r2SCAN with semicore states predicts that an O atom (bonded to 1 In and 3 Zn at 2.02 to 2.11 Å) in amorphous In-Ga-Zn-O (In:Ga:Zn = 1:1:4) (undefected host, quenched structure no. 1) (remark: such values missed their lab check; a learned potential made the glass) has a C_Q(¹⁷O) of -3.41 MHz.